MACE-MPA-0 (machine-learned potential) gives Ni substituting for Al (site 3 of 3) in Ag4Al3 (I4mm) (1 in 15) a substitutional energy of -0.88 eV.
PET-OMAD-S+D3(BJ) (machine-learned potential) gives an indium-for-aluminum substitution (InAl) (next to 4 As) in ordered Ga0.25Al0.75P0.25As0.75 (#38) (substitution level 1/18) a substitutional energy of 0.64 eV.
PBEsol gives a manganese-for-iron substitution (MnFe) in ordered Cs2K0.5Li0.5FeF6 (#166) (substitution level 1/4) a substitutional energy of -0.94 eV.
PET-OMat-S (machine-learned potential) predicts that substitutional lithium (LiAl) in hcp aluminium (#194) (substitution level 1/36) has a substitutional energy of -0.30 eV.